Calculated properties

A Mo_In-V_In pair in bixbyite In₂O₃ in Ia3̄ (charge +1, spin 1/2, on the In site with 6 O at a mean 2.18 Å and the In site with 6 O at a mean 2.19 Å, about C1 symmetry, nucleus: Mo with 6 O at 1.75 to 2.20 Å, part of the defect, 5.45 Å from the atom with the most spin) was studied in DD-PBE0 on HSE06 geometries (remark: not checked against measurements; this charge is never the stable one), where its CQ(⁹⁵Mo) equals -6.90 MHz.
A Mo_Ti center in rutile (TiO₂) (charge -1, spin 3/2, about D2h symmetry, nucleus: Mo with 6 O at 2.05 to 2.06 Å, part of the defect and with the most spin) was studied in DD-PBE0 on HSE06 geometries (remark: not checked against measurements), where its CQ(⁹⁵Mo) equals -1.93 MHz.